1. BiPdS [P2₁3, No. 198]: DFT-r2SCAN second-order elastic constant C11 145 GPa, second-order elastic constant C12 64.4 GPa, second-order elastic constant C44 28.5 GPa